Calculated properties

Q: What does HSE06 (partly with r²SCAN force constants) + T-matrix and Boltzmann transport give for Ni on the C site (Ni_C) in 3C-SiC (space group F4̄3m) (charge state +2, off-site Ni (interstitial–vacancy-like), free-carrier scattering neglected, defect concentration 1×10²⁰ cm⁻³) (remark: the same calculation in r2SCAN missed its lab check on dopants that give free carriers; may not be converged in the phonon mesh; from a small supercell, whose images affect the defect strongly)?
A: The lattice thermal conductivity at 300 K (with only the defect's mass change) is 277 W/(m K).